DFT results

We ran r²SCAN on Be2V2GeO7 (#113) and found that its calculated E_CBM − E_VBM over the mesh k-points only (may exceed the true E_g, taken as 0 if below 0.1 eV) is 1.29 eV.
We ran r²SCAN on SrCa2Co2O6 (#139) and found that its calculated E_CBM − E_VBM over the mesh k-points only (may exceed the true E_g, taken as 0 if below 0.1 eV) is 0.75 eV.
When Ca8Fe3Rh2 (Pm-3m) is calculated with GGA-PBE, the calculated E_CBM − E_VBM over the mesh k-points only (may exceed the true E_g, taken as 0 if below 0.1 eV) is 0.00 eV.
We ran GGA-PBE on YFe6Ga6 (#71) and found that its calculated E_CBM − E_VBM over the mesh k-points only (may exceed the true E_g, taken as 0 if below 0.1 eV) is 0.00 eV.